DFT results

Calculations on monoclinic β-Ga2O3 (C2/m) with 4.17% of the Ga atoms replaced by Mn (1.6×10²¹ cm⁻³) (ordered array of neutral impurities, 6 nearest-neighbor O, pure host's r2SCAN lattice, local symmetry C_s, spin-orbit coupling neglected) with LAK on r2SCAN geometries (remark: not checked against measurements; another form is close in energy, and other methods may prefer it; one dopant per cell can't show mixed charge states) yield a number of itinerant carriers in the host bands per dopant of 0.00.

With LAK on r2SCAN geometries, we obtain for heavily doped InP (F-43m) with 3.12% substitution of P by Cl ([Cl] = 6.1×10²⁰ cm⁻³) (periodic array of neutral dopants, at the undoped r2SCAN+rVV10 lattice, site symmetry m, no spin-orbit coupling) (remark: not checked against measurements; the host is distorted throughout the cell; one dopant per cell can't show mixed charge states) a number of itinerant carriers in the host bands per dopant of 0.00.

With HSE06 on r2SCAN geometries, we obtain for cubic SiC (3C, F-43m) doped with 7.6×10²⁰ cm⁻³ Pb (1.56% of the C sites) (neutral dopants on a regular lattice, r2SCAN cell of the dopant-free crystal, SOC off) (remark: not checked against measurements) a number of itinerant carriers in the host bands per dopant of 0.00 and a calculated E_g (undoped host) of 2.223 eV.

Calculations on C-substituted GaAlAs2 (P-4m2, 6.25% of Al atoms replaced, dopant density 6.8×10²⁰ cm⁻³) (atomically ordered alloy, neutral dopants on a regular lattice, r2SCAN cell of the dopant-free crystal, SOC off) with LAK on r2SCAN geometries (remark: not checked against measurements; one dopant per cell can't show mixed charge states) yield a number of itinerant carriers in the host bands per dopant of 0.00.

Calculations on γ-InSe (R3m) doped with Sn on 3.12% of the In sites (5.3×10²⁰ cm⁻³) (bulk layered crystal, periodic array of neutral dopants, site beside 3 Se and 1 In (in its layer's upper half, along z), at the undoped r2SCAN+rVV10 lattice, site symmetry m, no spin-orbit coupling) with LAK on r2SCAN+rVV10 geometries (remark: not checked against measurements; another form is close in energy, and other methods may prefer it; one dopant per cell can't show mixed charge states) yield a number of itinerant carriers in the host bands per dopant of 0.00.

Calculations on 2H-MoSe2 (space group P63/mmc) with Te replacing 2.08% of the Se atoms (6.7×10²⁰ cm⁻³) (periodically doped bulk layered solid, neutral dopants, cell held at the pristine r2SCAN+rVV10 size and shape, no spin-orbit interaction) with HSE06 on r2SCAN+rVV10 geometries (remark: not checked against measurements) yield a number of itinerant carriers in the host bands per dopant of 0.00, a calculated E_g (undoped host) of 1.388 eV and a calculated E_LUMO − E_HOMO of the doped cell over the sampled k-points of 1.365 eV.

Calculations on InP (F-43m) with Sc on 6.25% of the In sites (1.2×10²¹ cm⁻³) (periodic array of neutral dopants, at the undoped r2SCAN+rVV10 lattice, no spin-orbit coupling) with TASK on r2SCAN geometries (remark: not checked against measurements) yield a number of itinerant carriers in the host bands per dopant of 0.00.

Calculations on Zn2SnO4 (P4122) with 12.5% of the Sn sites occupied by Mo (1.5×10²¹ cm⁻³) (neutral dopants on a regular lattice, r2SCAN cell of the dopant-free crystal, SOC off) with HSE06 on r2SCAN geometries (remark: not checked against measurements; one dopant per cell can't show mixed charge states) yield a number of itinerant carriers in the host bands per dopant of 0.00.

With LAK on r2SCAN geometries, we obtain for Y-doped InGaZnO4 (R3m, 11.1% of Ga sites substituted, 1.4×10²¹ cm⁻³) (crystalline, Ga and Zn in distinct layers, ordered neutral dopants, lattice constants fixed at pristine r2SCAN values, SOC neglected) (remark: not checked against measurements) a number of itinerant carriers in the host bands per dopant of 0.00.

Calculations on rutile-phase GeO2 (space group P42/mnm) with 4.17% of the Ge atoms replaced by Nb (1.5×10²¹ cm⁻³) (neutral dopants on a regular lattice, r2SCAN cell of the dopant-free crystal, SOC off) with r2SCAN meta-GGA (remark: not checked against measurements; one dopant per cell can't show mixed charge states) yield a number of itinerant carriers in the host bands per dopant of 0.00.

Calculations on heavily doped InP (F-43m) with 3.12% substitution of In by Al ([Al] = 6.1×10²⁰ cm⁻³) (periodic doping, neutral charge state, lattice vectors held at pristine r2SCAN+rVV10 values, SOC off) with TASK on r2SCAN geometries (remark: not checked against measurements) yield a number of itinerant carriers in the host bands per dopant of 0.00.

With TASK on r2SCAN geometries, we obtain for 4H-SiC (space group P6₃mc) with 0.781% of the C atoms replaced by In (3.8×10²⁰ cm⁻³) (charge-neutral periodic doping, hexagonal site bonded to 4 silicon atoms, cell fixed to the undoped r2SCAN lattice, dopant site symmetry 3m, no spin-orbit interaction) (remark: not checked against measurements; another form is close in energy, and other methods may prefer it; one dopant per cell can't show mixed charge states) a number of itinerant carriers in the host bands per dopant of 0.00.